formula & system & theory & remark & smallest bonded O–Hf distance [Å] & O-Hf bond length (max) [Å] & length of the O-Si bond to the adsorbed species [Å] \\
\hline
bare m-HfO2(001) surface & surface O atom (bonded to 2 Hf, and to Si of the adsorbate; 0.1 Å above the adsorbate-free surface's top heavy atom) beside reacted SiMe3Cl (split into C3H9Si (on O) and Cl (on Hf)), adsorbate coverage of 0.95 per nm² & r2SCAN+rVV10 & the surface is metastable, as it has a lower form; other products may be lower & 2.07 & 2.26 & 1.70 \\